HSEsol gives tetragonal NaAcPb2S4 [I4/mmm] an electron effective mass of 0.18 mₑ.
DFT (r2SCAN) predicts that trigonal BaMg2P2O8 [P-3] has an electron effective mass of 0.53 mₑ.
hybrid DFT (HSE06) predicts that a two-dimensional crystal of monoclinic W2SeTe3 [P2/m] (4-layer slab) has an electron effective mass of 0.46 mₑ.
DFT-PBEsol predicts that orthorhombic BaSrCa2Sb2O [Imm2] has an electron effective mass of 0.17 mₑ.